Simulation summary

Within hybrid DFT (HSE06), Hf₃MgN (space group Cmcm) is found to have a theoretical band-gap energy of 0.00 eV.